Simulation summary

At the DFT-r2SCAN level, TaNb14Ir in Cmmm shows a volume-normalized absorption cross section of a small nanosphere in water (400–700 nm) of 13 μm²/μm³ and a volume-normalized absorption cross section of a small nanosphere in water (700–1350 nm) of 3.7 μm²/μm³.
At the DFT-r2SCAN level, orthorhombic strontium aluminum silicide (Sr3Al2Si2) in Immm shows a plasma energy ħω_p of 2.33 eV, a Fermi velocity vF (rms) of 4.62 ×10⁵ m/s, an interconnect figure of merit ρλ of 43.4 ×10⁻¹⁶ Ω m², a ħω_p,min of 0.74 eV, a maximum Drude plasma frequency of 3.03 eV and a ρλ product along the best axis of 24.5 ×10⁻¹⁶ Ω m².